B at the symmetric (101̄1)[12̄10] tilt GB in Ru (hcp), 1.52 solute atoms/nm²; GGA-PBEsol (remark: the same calculation in r2SCAN missed its lab check); E_seg at the most stable site (reference: most stable site in bulk Ru, negative = bound) -0.54 eV